Computed values

Task: estimate the PBEsol + dilute-defect thermodynamics result for tetragonal zirconium trialuminide in I4/mmm (Zr-rich by 0.2 at.%, D0_23 phase) (remark: the same calculation in r2SCAN missed its lab check on diffusion in compounds; may not be converged with the cell's size).
Answer: effective activation energy at 300 °C of diffusion by the Zr antisite-vacancy pair, formation plus migration (along c) 3.34 eV